Computed values

Fm-3m PbSe(100) on F-43m BAs(110), fit 2
functional: r²SCAN+rVV10
work of separation: 0.458 J m⁻²
shortest distance across the interface: 2.10 angstrom
interface dipole: -0.756 eV

I41/amd SrCu2O2(100) on R-3m LiCoO2(0001)
functional: r²SCAN+rVV10 with HSE06 band edges
valence band offset E_v(SrCu₂O₂) − E_v(LiCoO₂): 1.10 eV
conduction band offset E_c(SrCu₂O₂) − E_c(LiCoO₂): -0.0625 eV

monolayer Ca(OH)₂ stacked on monolayer WS₂
functional: r²SCAN+rVV10
binding energy per unit area: 13.9 meV/Å^2
vertical distance between the layers: 2.34 angstrom
interface dipole: -0.152 eV

C2/m As2Te3(100) on I-42m Ag2BaGeS4(110)
functional: r²SCAN+rVV10 with HSE06 band edges
valence band offset E_v(As₂Te₃) − E_v(Ag₂BaGeS₄): -0.443 eV
conduction band offset E_c(As₂Te₃) − E_c(Ag₂BaGeS₄): -1.40 eV

hexagonal Si₃N₄(10-10) with an orthorhombic Ag₂BaSnSe₄(100) overlayer
functional: r²SCAN+rVV10 with HSE06 band edges
valence band offset E_v(Ag₂BaSnSe₄) − E_v(Si₃N₄): 1.46 eV
conduction band offset E_c(Ag₂BaSnSe₄) − E_c(Si₃N₄): -3.46 eV

orthorhombic ZnSb(100) covered by α-Al(100)
functional: r²SCAN+rVV10
shortest distance across the interface: 2.64 angstrom
interface dipole: -0.590 eV

NbRuTe₄ (2L)
functional: r²SCAN+rVV10
remark: this method failed a lab check: work of separation
work of separation: 0.375 J m⁻²

I4/mcm Hf2Ge(211) on Fm-3m RbF(100)
functional: r²SCAN+rVV10
remark: this method failed a lab check: work of separation
work of separation: 0.796 J m⁻²

orthorhombic Y₃GaO₆(110) covered by B2 HoMg(100)
functional: r²SCAN+rVV10
remark: this method failed a lab check: work of separation
work of separation: 1.73 J m⁻²

tetragonal GeO₂(100) covered by orthorhombic PtSi(011)
functional: r²SCAN+rVV10
remark: this method failed a lab check: work of separation
work of separation: 1.22 J m⁻²

junction between In₀.₇₅Al₀.₂₅As₀.₃₁₂₅P₀.₁₂₅Sb₀.₅₆₂₅ and Hg₀.₃₁₂₅Mg₀.₆₈₇₅Se₀.₁₈₇₅Te₀.₈₁₂₅, coherently strained to (110)-oriented MgSe₀.₁₈₇₅Te₀.₈₁₂₅
functional: HSE06 + SOC
remark: this method failed a lab check: barrier for electrons
conduction band offset E_c(Hg₀.₃₁₂₅Mg₀.₆₈₇₅Se₀.₁₈₇₅Te₀.₈₁₂₅) − E_c(In₀.₇₅Al₀.₂₅As₀.₃₁₂₅P₀.₁₂₅Sb₀.₅₆₂₅): 0.559 eV

cubic LaS(100) covered by hexagonal TaB₂(10-11)
functional: r²SCAN+rVV10
work of separation: 1.90 J m⁻²
shortest distance across the interface: 2.62 angstrom
work function difference (TaB₂ minus LaS): 2.43 eV

hexagonal Zr₅Al₃C(10-10) covered by monoclinic HfTe₃(001)
functional: r²SCAN+rVV10
work of separation: 1.59 J m⁻²
shortest distance across the interface: 2.49 angstrom
work function difference (HfTe₃ minus Zr₅Al₃C): 0.472 eV

half-Heusler TaRuSb(110) covered by orthorhombic YSi(010)
functional: r²SCAN+rVV10
remark: this method failed a lab check: work of separation
work of separation: 2.29 J m⁻²

cubic Ge(100) covered by rhombohedral RbYS₂(0001)
functional: r²SCAN+rVV10
work of separation: 0.396 J m⁻²
shortest distance across the interface: 3.55 angstrom
interface dipole: -3.29 eV

antifluorite Rh₂P(111) covered by bcc Na(111)
functional: r²SCAN+rVV10
work of separation: 1.42 J m⁻²
shortest distance across the interface: 2.85 angstrom
work function difference (Na minus Rh₂P): -2.03 eV

trigonal BeF₂(10-10) covered by orthorhombic ThSe₂(001)
functional: r²SCAN+rVV10
work of separation: 0.936 J m⁻²
shortest distance across the interface: 2.27 angstrom
interface dipole: -1.31 eV

trigonal BaMg₂P₂(0001) covered by InSe(0001) [P-6m2]
functional: r²SCAN+rVV10
work of separation: 0.335 J m⁻²
shortest distance across the interface: 2.85 angstrom
interface dipole: 0.181 eV

cubic Cs₂PtCl₆(111) covered by chalcopyrite MgGeAs₂(100)
functional: r²SCAN+rVV10
work of separation: 0.364 J m⁻²
shortest distance across the interface: 2.24 angstrom
interface dipole: -0.412 eV

PbWO₄(101) with a Sn(100) overlayer
functional: r²SCAN+rVV10
interface distance d_int: 2.57 angstrom

C₂GaHf₃ (P6₃/mmc)
functional: DFT-r2SCAN
misfit strain for the best symmetry-preserving match to AlN(0001): 5.6 %
minimum matching area on AlN(0001) within 2% lattice mismatch: 109 Å²
misfit strain ε on the AlN(0001) substrate (optimal simple match with symmetry preserved): 5.6 %
strain ε at the optimal simple lattice match with AlN(0001): 5.6 %

cubic GaAs(110) with a tetragonal InGaP₂(100) [zincblende (110)] overlayer
functional: r²SCAN+rVV10 with HSE06 band edges
valence band offset E_v(InGaP₂) − E_v(GaAs): -0.406 eV
conduction band offset E_c(InGaP₂) − E_c(GaAs): 0.0690 eV
measured: the interface of Ga0.5In0.5P with GaAs: valence band offset 262 meV (GaAs's edge is the higher, film, lattice-matched, from band gap difference of 483 meV minus measured conduction band offset, infrared intersubband absorption), conduction band offset 221 meV (Ga0.5In0.5P's edge is the higher, film, lattice-matched, from well depth fitted to low-temperature absorption spectrum, infrared intersubband absorption)

tetragonal Ga₂AsP(001) [zincblende (100)] covered by hexagonal Tb(10-10)
functional: r²SCAN+rVV10
remark: this method failed a lab check: work of separation
work of separation: 2.88 J m⁻²

Pt(001) on LiYF4(112) (scheelite structure)
functional: r²SCAN+rVV10
remark: this method failed a lab check: a work of adhesion's change between two substrates
work of separation: 0.530 J m⁻²
work of adhesion W_ad (at most 2γ_metal): 0.530 J m⁻²
Young's contact angle: 142 °

orthorhombic Pb₃O₄(100) with a cubic RbAu(110) overlayer
functional: r²SCAN+rVV10 with HSE06 band edges
valence band offset E_v(RbAu) − E_v(Pb₃O₄): 1.92 eV
conduction band offset E_c(RbAu) − E_c(Pb₃O₄): 0.354 eV

cubic Ti₂C(110)/cubic BN(110) interface
functional: r²SCAN+rVV10 with HSE06 band edges
remark: this method failed a lab check: a barrier's change between two metals on one substrate
Φ_Bn: 2.76 eV
Φ_Bp: 3.03 eV

I41/amd WB(001) on R3m MoS2(0001)
functional: r²SCAN+rVV10
remark: this method failed a lab check: work of separation
work of separation: 0.810 J m⁻²

HfSiO₄(100) with a CuPd(110) overlayer
functional: r²SCAN+rVV10
interface distance d_int: 1.84 angstrom

monolayer MgI₂ stacked on monolayer MoTe₂
functional: HSE06 with r²SCAN's spin-orbit shift
computed energy gap of MoTe₂: 1.37 eV
computed energy gap of MgI₂: 4.25 eV

TiO₂(101) [P4₂/mnm] covered by orthorhombic BaGeO₃(001), lattice match 2
functional: r²SCAN+rVV10
work of separation: 1.18 J m⁻²
shortest distance across the interface: 2.06 angstrom
interface dipole: -2.57 eV

Ir(100)–1L-ZrS₃ interface
functional: r²SCAN+rVV10
remark: the sheet didn't stay whole
unrelaxed work of separation W_sep: 2.86 J m⁻²
vertical distance between the monolayer and the surface: 2.05 angstrom
WF of the contact: 5.74 eV
change in E_vac after adding the 2D layer: -0.788 eV

monolayer CaI₂ stacked on monolayer PtO₂
functional: r²SCAN+rVV10
binding energy per unit area: 11.3 meV/Å^2
vertical distance between the layers: 3.19 angstrom
interface dipole: -0.129 eV